DFT results

Compound  Symmetry  System  Functional  Remark  Substitution energy [eV]
hexagonal AlTi3  P63/mmc, No. 194  Hg replacing Al, 1 in 12  MACE-MPA-0 (machine-learned potential)  -  1.08
trigonal ordered NbWS3.5Te0.5  P3m1, No. 156  Sc replacing W (site 2 of 2), 1 in 6  MS0  doubtful: it includes the strain energy of another functional's geometry  -1.28
M-type TaGdO4  C2/c, No. 15  vanadium replacing Ta, 1 in 4  r2SCAN  doubtful: it includes the strain energy of another functional's geometry  1.99
orthorhombic SnPb4S3Se2  Imm2, No. 44  Bi replacing Pb (site 4 of 4), 1 in 12  r2SCAN  -  1.18
V2Ta Laves phase  Fd-3m, No. 227  Li replacing vanadium, 1 in 16  PET-OMat-S (machine-learned potential)  -  2.13
Ag4Cu3Al  R3m  In substituting for Ag (site 1 of 4), 1 in 16  vdW-DF3-opt1  doubtful: it includes the strain energy of another functional's geometry  -0.23
La2Ni3Ga2  P21/m  In substituting for Ga, 1 in 8  HSE06  doubtful: it includes the strain energy of another functional's geometry  0.49
cubic RuO2  Pa-3, No. 205  P replacing Ru, 1 in 8  r2SCAN-L  doubtful: it includes the strain energy of another functional's geometry  0.26
rhombohedral TaS2  R-3m, No. 166  Pb replacing Ta, 1 in 8  r2SCAN+D3(BJ)  -  4.06
Y2RuNi  P4/mmm  Ta substituting for Y, 1 in 16  TM  doubtful: it includes the strain energy of another functional's geometry  0.21
trigonal TaSi2  P3112, No. 151  Mn replacing Ta, 1 in 9  r2SCAN  -  1.72
monoclinic LuCa4B3O10  Cm, No. 8  Al replacing B (site 2 of 2), 1 in 6  PBEsol  -  0.53
FeCoP4  P2/m  B substituting for P (next to 2 Co, 1 Fe and 1 P), 1 in 16  r2SCAN  -  2.04
rhombohedral MoBi6O12  R-3, No. 148  S replacing O (next to 2 Bi), 1 in 24  PBEsol  -  2.85
monoclinic Y5LaSb6  C2/m, No. 12  Sm replacing Y (site 3 of 3), 1 in 15  SevenNet-0 (machine-learned potential)  -  -0.04
hexagonal Al5W  P6322, No. 182  Ru replacing W, 1 in 6  LDA  doubtful: it includes the strain energy of another functional's geometry  -0.64
AlB2-type YB2  -  Gd replacing Y, 1 in 18  HSE06  -  0.49
monoclinic Nb2ScMgN4  P2/m, No. 10  C replacing N (next to 2 Mg, 3 Nb and 1 Sc), 1 in 16  HSE06  doubtful: the cells may differ in a second way, such as a distortion that only some of them made, so their differences needn't come from the stated change  0.98
Pt7Ag5  P2/m  Pd substituting for Ag (next to 5 Ag and 7 Pt), 1 in 10  HSE06  -  -0.24
monoclinic Ti3Zr2Si4  P21/c, No. 14  Ge replacing Si (next to 1 Si, 5 Ti and 3 Zr), 1 in 16  HSE06  -  0.27
orthorhombic GaZnNO  Pca21, No. 29  P replacing N, 1 in 8  PET-OMat-S (machine-learned potential)  -  1.46
monoclinic HfS3  P21/m, No. 11  Ti replacing Hf, 1 in 8  r2SCAN+D3(BJ)  -  1.05
orthorhombic Zn3Pt  Pmmn, No. 59  Co replacing Pt, 1 in 8  HSE06  -  2.59
Tl2Pt2O7  Fd-3m  Ga substituting for Tl, 1 in 8  TM  doubtful: it includes the strain energy of another functional's geometry  -1.72